Calculated properties

With HSE06, we obtain for the point defect V_{P} in chalcopyrite GaAs0.5P0.5 (remark: further charges may be stable) a (3+/+) CTL above the VBM of 0.07 eV, a (3+/+) CTL below the CBM of 1.98 eV, a (+/−) CTL above the VBM of 0.91 eV, a (+/−) CTL below the CBM of 1.14 eV, a (−/3−) CTL above the VBM of 1.93 eV and a (−/3−) CTL below the CBM of 0.13 eV.
Calculations on the point defect Ba_{i} in BaGe2O5 (Cmce) with r2SCAN with HSE06 band edges yield a (2+/+) CTL above the VBM of 2.37 eV, a (2+/+) CTL below the CBM of 1.54 eV, a (+/0) CTL above the VBM of 2.88 eV and a (+/0) CTL below the CBM of 1.03 eV.
With HSE06, we obtain for the point defect V_{B} in Bi3(TeO6)(BO3) (P63) a (2+/+) CTL above the VBM of 0.78 eV, a (2+/+) CTL below the CBM of 3.25 eV, a (+/−) CTL above the VBM of 1.58 eV, a (+/−) CTL below the CBM of 2.45 eV, a (−/3−) CTL above the VBM of 1.63 eV and a (−/3−) CTL below the CBM of 2.40 eV.
Calculations on Mg on Ga's site in InGaAs2 (I-42d) with r2SCAN+rVV10 with HSE06 band edges yield a (0/−) CTL above the VBM of 0.02 eV and a (0/−) CTL below the CBM of 0.84 eV.